Fm-3m Ir2P(110) on P212121 Ag2GeO3(001)
functional: r²SCAN+rVV10
remark: this method failed a lab check: work of separation
ideal work of separation: 2.04 J m⁻²

orthorhombic W2C(010) grown on monoclinic Pd5B2(11-1)
functional: r²SCAN+rVV10
ideal work of separation: 3.78 J m⁻²
smallest cross-interface atomic separation: 1.58 Å
work function of W2C minus that of Pd5B2: -0.07 eV

F-43m BAs(110) on F-43m HoAuSn(110)
functional: r²SCAN+rVV10
ideal work of separation: 1.67 J m⁻²
smallest cross-interface atomic separation: 2.45 Å
interface dipole (ID): 0.88 eV

Fm-3m Na2Se(111) on P63mc CdSe(10-10)
functional: r²SCAN+rVV10
ideal work of separation: 0.42 J m⁻²
smallest cross-interface atomic separation: 2.78 Å
interface dipole (ID): -2.14 eV